Computed values

Crystal & System & Theory & Remark & In 3d XPS binding energy shift vs. the mean over In atoms in the defect-free film [eV] \\
\hline
indium gallium oxide (amorphous, 2 In per 1 Ga) & In atom (with a share of the trapped electrons; neighbours O at 2.24, 2.24, 2.27, 2.35 and 2.36 Å; nearest metal In at 2.97 Å; 2.15 Å from the defect) at an O vacancy (charge 0; the missing O was bonded to 4 In; nearest metals In at 1.6 Å, In at 2.2 Å, In at 2.2 Å, In at 2.6 Å and In at 3.6 Å) & HSE06 ΔSCF on r2SCAN geometries & not checked against measurements; a learned potential made the glass & -0.01 \\